Simulation summary

amorphous SiO2 slab bearing 4.1 OH per square nanometer of surface, band of the Si-O stretch of OH bonded to Hf and Si (one mode per cell) at the reacting site after the step O-H* + (O)2Hf(NEtMe)2* → (O)3Hf(NEtMe)* + HNEtMe (earlier: Hf(NEtMe)4 binds at O-H and loses NEtMe as HNEtMe, then the grafted group loses NEtMe as HNEtMe to another O-H), cell area 1.5 nm² / DFT (PBEsol) (remark: not checked against measurements; one small patch, and a learned potential made the glass; the product may have lower forms; rough, from few k-points) / in-plane IR intensity per cell (x + y) 340 km/mol
baddeleyite (ZrO2), W_Zr, charge 0, spin 1, about C1 symmetry, nucleus: O with 1 W at 2.12 Å and 3 Zr at 2.15 to 2.26 Å, 2.12 Å from the atom with the most spin / PBEsol on HSE06 geometries / Fermi contact hyperfine coupling a_iso of ¹⁷O 0.09 MHz / ¹⁷O anisotropic HFCC A_aniso (A∥ = A_iso + 2A_aniso) -2.80 MHz / ¹⁷O quadrupolar coupling constant CQ -2.03 MHz / spin-up minus spin-down electron count in the atom's Voronoi cell 0.064 electrons
a-Al2O3 on (-201)-oriented β-Ga2O3, O atom (bonded to 3 Ga at 1.86 to 2.05 Å; 2.1 Å from the defect's centre; 1.6 Å into the β-Ga2O3 from the interface) at an O vacancy (charge +2; 3.1 Å into the β-Ga2O3 from the interface) in a stack / PBEsol ΔSCF on HSE06 geometries (remark: atoms' shifts narrowly missed their lab check; one small model of the interface; the glass has partly ordered) / EB shift of O 1s referenced to the mean line in β-Ga2O3 without the defect 0.70 eV / initial-state part of the O 1s shift (relative to the mean line inside the β-Ga2O3 without the defect) 0.66 eV / final-state (screening) part of the O 1s shift (relative to the mean line inside the β-Ga2O3 without the defect) 0.04 eV
beta-Ga2O3 [C2/m], Mg_Ga–V_Ga complex, Ga sites with 4 O at avg. 1.84 Å and 6 O at avg. 2.00 Å, spin moment 1 μB for charge +1 and 2 μB for charge 0, metastable state at charges +1 and 0 / HISS + one-dimensional multiphonon theory with HSE06 coupling (remark: the same atoms are lower as another defect; may be a broken-symmetry spin state; one charge is never the lowest (negative U); the pair isn't bound at some charges; the carrier's state changes on the way, so the curve is extrapolated; from an extrapolated curve; other routes probably dominate; such values missed their lab check badly, and real capture can be far faster) / electron capture cross-section σn at room temperature via direct multiphonon emission, defect charge q = +1 before capture 2.7e-23 cm²
indium zinc oxide (amorphous, 1 In per 5 Zn), O atom (bonded to 4 Zn; 3.98 Å from the defect) at an O vacancy holding two H (charge +2; as one H on metal and a hydroxyl; the missing O was bonded to 2 In and 2 Zn; nearest metals Zn at 1.8 Å, In at 2.4 Å, In at 2.4 Å, Zn at 2.8 Å and Zn at 3.6 Å) / HSE06 on r²SCAN geometries (remark: such values missed their lab check; a learned potential made the glass) / ¹⁷O quadrupole coupling constant (C_Q) 1.94 MHz
transition state for N diffusion into Si/Ti-terminated TiSi(210), axes b < c < a, the most weakly bound atom of an adsorbed layer of 5.1 N atoms/nm² (5 per cell), with the others left on the surface, between its most stable site on the surface and that up to 2.15 Å deep / rev-vdW-DF2 / max. host atom displacement (combined effect of all N in the cell) 0.40 Å / lattice distortion energy of the host per cell, induced by all N atoms together 1.95 eV
reaction Ni(CH2CHCH2)(Cp)* → Ni(CH2CHCH)(Cp)* + H* on Al/Ni-terminated NiAl(110) precovered with 22.4 Ni per nm², surface cell area 0.94 nm² / optB88-vdW//rev-vdW-DF2 (remark: the same calculation in rev-vdW-DF2 missed its lab check on clean surfaces' barriers; the surface itself rearranges; the layer rearranges into a higher form than its reference, and a lower one may exist; only an estimate, as no saddle converged) / apparent activation barrier, referenced to the gas-phase reactant -2.64 eV
N dangling bond (backed by two Si) near the interface of Si4O5N2 on Si(001), 3.7 Å into the amorphous Si4O5N2 from interface 2, total charge +1, reaction: N-H → bare N + H on a nearby anion / r²SCAN + harmonic transition-state theory (remark: one path at one site in one model; the products have a lower arrangement; a carrier stays in the bands, so the reacting atoms have another charge; only H's modes are counted; no tunnelling; not checked against measurements) / kH/kD for the reverse reaction at 125 °C 2.5 / kH/kD for the reverse reaction at 400 °C 1.9
(2×1) Si0.5Ge0.5(100) with one chlorine atom chemisorbed on each atom of the surface dimers, etch step (*Si)SiCl3 + HCl(g) → *SiH + SiCl4(g) (HCl breaking the last Si-Si back bond; once the site has reacted with 2 HCl), reactant geometry at the Si center: r(Si-Cl) = 2.04, 2.04, 2.04 Å, r(Si-Si) = 2.38 Å, the 2.38 Å bond dissociates, in-plane cell area 1.22 nm² / transition-state theory on HSE06-D3(BJ)//r²SCAN+rVV10 (remark: r2SCAN+rVV10 missed its lab check on barriers; a higher saddle may lie on the way; a lower path may exist; includes the strain of a crowded layer; one random arrangement of the alloy) / log10(r/s⁻¹) for barrier crossing per vacant site from the gas at 1 Torr and 25 °C -27.1 / log10(r/s⁻¹) for barrier crossing per vacant site from the gas at 1 Torr and 250 °C -14.2 / log10(r/s⁻¹) for barrier crossing per vacant site from the gas at 1 Torr and 600 °C -7.2 / log base 10 of the per-second reaction rate constant of the adsorbed species at 25 °C -20.9 / log base 10 of the per-second reaction rate constant of the adsorbed species at 250 °C -7.0
TiB2 [P6/mmm], N trapped at a vacancy of Ti, N next to 2 B, including the vacancy's formation, N taken from NH3 with release of H2, removed Ti referred to the pure element / RPBE on rescaled r²SCAN geometries (remark: not checked against measurements) / dissolution energy neglecting zero-point vibrations 8.73 eV / energy of dissolution (r2SCAN ZPVE included) 8.31 eV
Ru [P63/mmc], ordered Mg-for-Ru substitution (1 per 16 Ru sites), electrically neutral P-6m2 cell of Ru15Mg, tensile test along [0001], fully relaxed apart from the imposed strain / DFT (PBEsol) / true tensile stress at 15% strain 33.5 GPa / true tensile stress at 17.5% strain 32.9 GPa / true tensile stress at 20% strain 31.6 GPa
ferroelectric t-PbZr0.5Ti0.5O3(001) (P4mm) between (001)-oriented nickel plates with no voltage across them, 17-cation-layer film ending in PbO, ordered cation arrangement, fcc Ni coherently strained to the film, monodomain / r²SCAN+rVV10 (remark: not checked against measurements; an interface reacted) / electric field in the film perpendicular to the interfaces (positive in the polarisation direction) -0.2 MV/cm